According to r2SCAN+rVV10, C₁₆H₂₆Cu₂N₄O₁₂ (001) [#2] (H termination above H, H, C, O, HO (out of H₂O) and C₂H, from the bulk band edges) has a CBM depth below vacuum of 4.2 eV.
At the r2SCAN+rVV10 level, the (001) surface of Cu2SO4 [Fddd] (ending in CuO2 over S, from the bulk band edges) shows a CBM depth below vacuum of 3.6 eV.